Calculated properties

Crystal	Space group	Case	Method	Remark	Result	measured
Cs3Rb3Cl3I2Br	Cmm2	-	DFT (PBE)	doubtful: it includes the strain energy of another functional's geometry	enthalpy of formation -1.76 eV per atom	-
2H-aluminium phosphide	-	-	DFT (r2SCAN)	-	enthalpy of formation -0.74 eV per atom	AlP (zincblende, F-43m): formation enthalpy -164.4 kJ/mol (298.15 K)
GaTe (gallium(II) telluride)	-	Bi-for-Te substitution (Bi_Te) in a sheet, substitution level 1/18	hybrid DFT (HSE06)	-	valence band maximum below the vacuum level 5.41 eV	-
beta-silicon nitride (0001)	P6_3/m, #176	4.4 Å thick film	WC	-	computed lowest direct bandgap 1.191 eV	bulk Si3N4 (γ, spinel, Fd-3m): band gap 5.05 eV (direct)
MgSSeZn (11-20)	P3m1, #156	12.1 Å thick film	DFT (r2SCAN)	-	valence band maximum below the vacuum level 6.29 eV	-
Cl6Cs2Sb	I4_1/amd, #141	neutral Cs vacancy defect (Vac_Cs), 36 atoms per supercell	HSE06+D3(BJ)	-	computed largest spacing between adjacent energy levels near the Fermi level 2.943 eV; computed energy gap between occupied and unoccupied states 0.000 eV; M_tot per cell 1 μ_B; largest atomic spin magnetic moment 0.155 μ_B	-
Mg2STe	Cm	(010) surface, 6.5 Å film	PW91	-	valence band maximum below the vacuum level 5.72 eV	-
Pb2Pd (101)	I4/mcm, #140	6.8 Å thick film	r2SCAN+SOC	doubtful	electronic density of states near the Fermi level (within about 0.2 eV) 0.636 states/eV per atom	-
HfMoSi (001)	Pnma, #62	12.2 Å thick film	DFT (PBEsol)	-	E_vac − EF 4.35 eV	-
S4SnTi	P-3m1, #164	P-for-S substitution (P_S) (next to 3 Ti), -0.8% biaxial strain in the (0001) plane, 1/16 doping	PBE+D3(BJ)	-	cell length a 3.503 Å; c 11.15 Å; avg. dopant–NN distance (3 neighbors) 2.462 Å; ΔV/V (per-atom volumes) -2.314 %	-
Cd6SeTe5	P31m, #157	-	DFT (PBE)	-	harmonic mean of the directional hole effective masses 0.157 m₀; modulus of rigidity (Hill average) 13.16 GPa; VRH Young's modulus 35.26 GPa; C11 55.10 GPa; C12 29.83 GPa	-
Br12LiNaNb2	Pc, #7	-	r2SCAN+D3(BJ)	doubtful: it includes the strain energy of another functional's geometry	enthalpy of formation -1.40 eV per atom	-